We ran PBEsol on P at the coincidence interface of W(001) with TiN(001) (one solute atom per 0.80 nm², matched at 8:9 surface cells, rotated by 45°, TiN strained by -0.2% and -0.2%) (remark: not checked against measurements; an idealized interface, with no sites tried inside the TiN) and found that its E_seg at the most favorable segregation site, relative to a substitutional site in bulk W (negative if bound) is -2.70 eV.

When F at the Σ13 (510)[001] STGB in bcc W (best interstitial site found, one segregated atom per 0.77 nm² of boundary plane) is calculated with r²SCAN (remark: this method missed its lab check), the E_seg relative to a substitutional site in bulk W (negative if bound) is -3.70 eV.